NaAl5Ge (P4/nmm), pair: Al Ge by PET-MAD, in a cluster expansion on structures that the potential relaxed and DFT didn't => fraction of antisite defects at 1000 K (ML potential cluster expansion) 0.1 %, cluster-expansion ordering energy based on a machine-learned interatomic potential 143 meV per atom
B2 NiAl (Pm-3m), pair: Al Ni by PET-OMATPES, in a cluster expansion on structures that the potential relaxed and DFT didn't => fraction of antisite defects at 1000 K (ML potential cluster expansion) 0.0 %, cluster-expansion ordering energy based on a machine-learned interatomic potential 299 meV per atom
SrMg4Zn (Cmcm), pair: Mg Zn by PET-MAD, in a cluster expansion on structures that the potential relaxed and DFT didn't => fraction of antisite defects at 1000 K (ML potential cluster expansion) 11.7 %, cluster-expansion ordering energy based on a machine-learned interatomic potential 58 meV per atom